Calculated properties

1. VNbO₄ (I4̄m2): DFT (r2SCAN) density of states N(E) averaged over approximately E_F ± 0.4 eV 0.318 states/eV per atom, spin polarization P close to the Fermi level 84.93 %, maximum spin magnetic moment on a single atom 1.777 μB